crystal, space group, case, functional, remark, substitutional energy [eV]
InGa3Se4, "P3m1, No. 156", "Ga-site Fe (site 2 of 3), 1 in 12", PBE+D3(BJ), -, 1.80
HfTiS4, "P3m1, No. 156", "Ti-site In, 1 in 4", vdW-DF-cx, doubtful: it includes the strain energy of another functional's geometry, 3.69